crystal  system  method  remark  mean length of the stretching bonds [Å]  Cartesian force constant between the bond's two atoms (along the bond) [eV/Å²]
hydroxylated α-cristobalite SiO₂(101) (single silanols, 4.9 OH/nm²)  band of the antisymmetric Si-O stretch of O bonded to two Si (one mode per cell) at the reacting site after the step O-H* + SiMe3(NMe2) → O-SiMe3* + HNMe2, simulation cell of 1.6 nm²  r2SCAN+rVV10  the product may have lower forms  1.626  25.6